DFT results

According to LDA, alpha-cristobalite silicon(IV) oxide has a directional harmonic mean hole mass ⟨1/mh*⟩⁻¹ of 1.918 m0.